DFT results

We ran r2SCAN on SrLaGe2 (space group Pmc21) and found that its mean Bader charge (Sr) is 1.27 e, its mean Bader charge (La) is 1.24 e and its mean Bader charge (Ge) is -1.26 e. We ran r2SCAN on LaCr$_{4}$Al$_{8}$ (space group I4/mmm) and found that its mean Bader charge (La) is 1.31 e, its mean Bader charge (Cr) is -0.35 e and its mean Bader charge (Al) is 0.01 e. We ran r²SCAN+rVV10 on SrLaSbTe (space group R3m) and found that its mean Bader charge (Sr) is 1.45 e, its mean Bader charge (La) is 1.66 e, its mean Bader charge (Sb) is -1.73 e and its mean Bader charge (Te) is -1.38 e. When La$_{5}$Au$_{2}$Ge$_{2}$ (space group Cmce) is calculated with r2SCAN, the mean Bader charge (La) is 1.36 e, the mean Bader charge (Au) is -1.71 e and the mean Bader charge (Ge) is -1.69 e. When InTeAt (space group P2$_{1}$/c) is calculated with r²SCAN+rVV10, the mean Bader charge (In) is 0.85 e, the mean Bader charge (Te) is -0.47 e and the mean Bader charge (At) is -0.39 e. We ran r2SCAN on Ca$_{13}$In$_{6}$F$_{43}$ (space group R3) and found that its mean Bader charge (Ca) is 1.71 e, its mean Bader charge (In) is 2.15 e and its mean Bader charge (F) is -0.82 e. We ran r²SCAN+U on CoAsO$_{2}$Cl (space group P2$_{1}$/m) and found that its mean Bader charge (Co) is 1.38 e, its mean Bader charge (As) is 1.79 e, its mean Bader charge (O) is -1.24 e and its mean Bader charge (Cl) is -0.69 e. When Sr$_{2}$Pd$_{3}$Sb$_{3}$ (space group Immm) is calculated with r²SCAN+rVV10, the mean Bader charge (Sr) is 1.43 e, the mean Bader charge (Pd) is -0.63 e and the mean Bader charge (Sb) is -0.33 e. We ran r2SCAN on EuAu$_{2}$AlSi (space group P4/nmm) and found that its mean Bader charge (Eu) is 1.43 e, its mean Bader charge (Au) is -1.73 e, its mean Bader charge (Al) is 1.66 e and its mean Bader charge (Si) is 0.36 e. When RbScS$_{2}$ (space group R$\bar{3}$m) is calculated with r2SCAN, the mean Bader charge (Rb) is 0.80 e, the mean Bader charge (Sc) is 1.90 e and the mean Bader charge (S) is -1.35 e. We ran r2SCAN on YZr2Pt9 (space group P4/mmm) and found that its mean Bader charge (Y) is 1.80 e, its mean Bader charge (Zr) is 1.96 e and its mean Bader charge (Pt) is -0.64 e. We ran r2SCAN on Cu$_{3}$AmS$_{3}$ (space group P$\bar{3}$1m) and found that its mean Bader charge (Cu) is 0.50 e, its mean Bader charge (Am) is 1.56 e and its mean Bader charge (S) is -1.02 e. When VRuRh$_{4}$ (space group Cmmm) is calculated with r2SCAN, the mean Bader charge (V) is 1.28 e, the mean Bader charge (Ru) is -0.13 e and the mean Bader charge (Rh) is -0.29 e. When Sc5Au4Zn (space group P4/mmm) is calculated with r2SCAN, the mean Bader charge (Sc) is 1.62 e, the mean Bader charge (Au) is -1.70 e and the mean Bader charge (Zn) is -1.30 e. When Ca3Zn2Sn4 (space group C2/m) is calculated with r2SCAN, the mean Bader charge (Ca) is 1.37 e, the mean Bader charge (Zn) is -0.15 e and the mean Bader charge (Sn) is -0.95 e. We ran r2SCAN on TiPdBi (space group I4/mmm) and found that its mean Bader charge (Ti) is 1.19 e, its mean Bader charge (Pd) is -0.95 e and its mean Bader charge (Bi) is -0.24 e. When LuAg$_{3}$Cl$_{6}$ (space group R$\bar{3}$) is calculated with r²SCAN+rVV10, the mean Bader charge (Ag) is 0.63 e, the mean Bader charge (Lu) is 2.13 e and the mean Bader charge (Cl) is -0.67 e. When Mn$_{2}$TaGe (space group I4/mmm) is calculated with r2SCAN, the mean Bader charge (Mn) is 0.21 e, the mean Bader charge (Ta) is 0.53 e and the mean Bader charge (Ge) is -0.94 e. When TiV$_{2}$Sb (space group Ama2) is calculated with r2SCAN, the mean Bader charge (Ti) is 0.95 e, the mean Bader charge (V) is 0.29 e and the mean Bader charge (Sb) is -1.53 e. We ran r²SCAN+rVV10 on Zr$_{4}$Te$_{5}$Se (space group C2/m) and found that its mean Bader charge (Zr) is 1.63 e, its mean Bader charge (Te) is -0.95 e and its mean Bader charge (Se) is -1.73 e. When Nb2VGe6 (space group C222) is calculated with r2SCAN, the mean Bader charge (Nb) is 0.95 e, the mean Bader charge (V) is 0.96 e and the mean Bader charge (Ge) is -0.48 e. When N$_{2}$H$_{9}$InP$_{2}$O$_{8}$ (space group Fdd2) is calculated with r2SCAN, the mean Bader charge (N) is -1.21 e, the mean Bader charge (H) is 0.52 e, the mean Bader charge (In) is 2.15 e, the mean Bader charge (P) is 3.88 e and the mean Bader charge (O) is -1.53 e. When C$_{2}$H$_{4}$N$_{2}$O$_{4}$ (space group P$\bar{1}$) is calculated with r²SCAN+rVV10, the mean Bader charge (C) is 1.30 e, the mean Bader charge (H) is 0.20 e, the mean Bader charge (O) is -0.83 e and the mean Bader charge (N) is -0.03 e. We ran r2SCAN on LaYNi$_{2}$Al$_{4}$ (space group Amm2) and found that its mean Bader charge (La) is 1.29 e, its mean Bader charge (Y) is 1.60 e, its mean Bader charge (Ni) is -3.04 e and its mean Bader charge (Al) is 0.80 e.